{"compound": "gas-phase dissociative ionization e⁻ + InMe2(OH) → InMe(OH)⁺ + CH3 + 2 e⁻", "method": "B2GP-PLYP-D3(BJ)//ωB97X-D3(BJ)", "remark": "not checked against measurements", "thermodynamic threshold energy at 0 K [eV]": 9.21}
{"compound": "bare copper(111)", "system": "trimethylamine adsorbed, supercell area of 0.88 nm²", "method": "r²SCAN+rVV10", "shortest adsorbate–surface N–Cu distance (N of the adsorbate, Cu of the surface) [Å]": 2.20, "net Bader charge on the adsorbed molecule [e]": 0.05}
{"compound": "BH3 adsorbed on bare CoSi2(111), ending in a Si-Co-Si trilayer", "system": "coverage 0.91 per nm², intact", "method": "RPBE", "remark": "not checked against measurements; counts from the monomer, though the vapour can be largely dimers", "Ead (negative values indicate attraction to the surface) [eV]": -1.10}
{"compound": "the reaction Ru(cyclo[CH2CHCHCHCHCH])* → Ru* + cyclo[CH2CHCHCHCHCH]* on Ru(10-11)", "method": "rev-vdW-DF2", "remark": "the barrier may be too low, as DFT didn't follow the whole path", "Ru-C separation at the saddle point for the dissociating bond [Å]": 3.32, "magnitude of the imaginary frequency at the transition state in the rigid-slab approximation [1/cm]": 45, "net Bader charge of the adsorbate at the transition state [e]": -0.65, "E_ZPE(TS) − E_ZPE(IS) [eV]": -0.03}
{"compound": "pseudomorphic Ta/c-TaN(100) with a clean substrate surface", "method": "r²SCAN+rVV10", "lattice misfit of the film to the substrate, relative to the film's own bcc (100) (positive = film under tensile strain) [%]": -5.8}
{"compound": "tetragonal CdY₂Ge₂", "space_group": "P4/mbm", "system": "geometry optimized at the r²SCAN level", "method": "LAK + Boltzmann transport with a constant relaxation time", "remark": "the same calculation in r2SCAN missed its lab check on Hall coefficients for a constant mean free path; a component's sign depends on the scattering that is assumed", "ordinary RH at 295 K (H ∥ a, low-field limit, negative if electron-like) [×10⁻¹⁰ m³/C]": 0.895, "normal Hall coefficient at 295 K in a weak magnetic field parallel to c (negative for n-type conduction) [×10⁻¹⁰ m³/C]": 25.6, "orientation-averaged normal Hall coefficient at 295 K (low field, negative for n-type conduction) [×10⁻¹⁰ m³/C]": 9.14}
{"compound": "amorphous SiO2 with one OH group to six Si (modelled as Si36O75H6)", "system": "reaction Si-OH + H2 → Si-H + H2O of one molecule with one Si-OH bond, at one 1.6 Å bond picked for a low product, with the attacked Si bonded to 4 O, and the leaving O to 1 H and 1 Si at an angle of 118° to the bond", "method": "r²SCAN+rVV10", "remark": "the glass is a bond-switching model; the highest of 2 saddles", "ΔE_ZPE at the TS (vs. free gas + empty glass) [eV]": 0.14}
{"compound": "ML GeS (structure type: SnS)", "system": "subjected to -1% biaxial strain, after structural optimization of a polar input geometry", "method": "PBEsol", "remark": "not checked against measurements", "armchair 2D stress σac (positive = tensile) [N/m]": -0.58, "2D normal stress along the zigzag axis (tension positive, compression negative) [N/m]": -0.89}
{"compound": "dried a-SiO₂ with strained, exposed Si sites and 1.4 free OH/nm²", "system": "SiH4 adsorbed, supercell area of 1.45 nm²", "method": "ωB97M-V//r²SCAN+rVV10", "remark": "not checked against measurements; one patch of a glass that a learned potential made; the slab has a lower form", "energy of molecular adsorption, with negative values meaning bound [eV]": -0.34}
{"compound": "decomposition of surface-bound SiHI to surface-bound SiI and hydrogen adatom on Mo(321)", "method": "optB88-vdW//rev-vdW-DF2", "remark": "not checked against measurements", "ΔE_rxn (species adsorbed separately) [eV]": -0.47}
{"compound": "monoclinic HfO₂", "space_group": "P2₁/c", "system": "interstitial B, charge +3, C1 symmetry, local vibrational mode: the 3rd highest of 3, mostly of atoms other than the defect's B", "method": "HSE06 at r²SCAN's lattice", "remark": "its lab check passed, but had no case like this; the structure may be metastable in r2SCAN; may lie within the host's longitudinal optical band", "ν_harm [1/cm]": 872}
{"compound": "otherwise H-covered Si(001)-2×1, with its top two layers of Ge", "system": "reaction B2H6(g) → BH3* + BH3(g) (dissociative adsorption) at the two atoms of one dimer (bare Ge and bare Ge), surface supercell of 2.36 nm²", "method": "r²SCAN+rVV10", "remark": "this method missed its lab check on barriers; a lower path may exist; the products lie above the transition state; the saddle covers only part of the step", "Ea (relative to the adsorbed state) [eV]": 0.49, "ΔETS with reactants at infinite separation as reference [eV]": 0.16, "energetic span δE, max(Ej − Ei) with state j after state i, desorption included [eV]": 0.97}
{"compound": "bare, unpassivated NiSi(010) (space group No. 62, Pnma setting, b shortest)", "system": "Si atom (bonded to 2 H and N, and to Ni of the surface) of intact adsorbed trisilylamine, surface concentration Γ = 0.89 nm⁻²", "method": "RPBE ΔSCF on r²SCAN+rVV10 geometries", "remark": "its lab check passed, but had no case like this; the thin slab distorts; the surface is metastable, as it has a lower form; partly dissociated, with a bond stretched by over 18%; at best metastable, as a reacted form is lower", "Si 2p3/2 XPS peak position on a Fermi-referenced binding-energy scale calibrated with one measured line [eV]": 100.63, "Si 2p3/2 binding energy shift relative to the substrate peak [eV]": 0.95}
{"compound": "amorphous In-Ga-Zn oxide (In:Ga:Zn = 5:1:3)", "system": "O atom (bonded to 1 In and 3 Zn; to 2 In and 2 Zn without the defect; 3.30 Å from the defect) at an O vacancy holding one H (charge -1; as H on metal; the missing O was bonded to 2 In, 1 Ga and 1 Zn; nearest metals In at 1.8 Å, In at 1.9 Å, In at 2.7 Å, In at 3.3 Å and Ga at 3.6 Å)", "method": "r2SCAN", "remark": "not checked against measurements; a learned potential made the glass; it may ionize in a larger cell; metals trap two of the electrons, and in HSE06 such forms are almost never as stable as charge +1; without the cell's charged background, about 0.2 eV higher per unit of positive charge; with the core hole its sign may differ", "ΔEB(O 1s, initial state) with respect to the pristine-film O average [eV]": -0.21, "initial-state contribution to the O 1s binding energy shift, referenced to the same atom with no defect present [eV]": -0.27}
{"compound": "gas-phase dissociation ScCl2(NEtMe)⁻ → ScCl2 + NEtMe⁻", "method": "ωB97M-V//ωB97X-D3(BJ)", "remark": "not checked against measurements", "D(0 K) [eV]": 4.37}
{"compound": "4H-SiC(0001), with one H on each top Si atom, after adsorbing 1.0 O per nm²", "system": "removal of one surface atom as Si(g), cell area 0.98 nm²", "method": "r²SCAN+rVV10", "remark": "not checked against measurements; an upper bound; on the hexagonally stacked one of this polytype's two terraces", "ΔE_removal at the most favorable site found, with any ligands drawn from the surface [eV]": 11.63}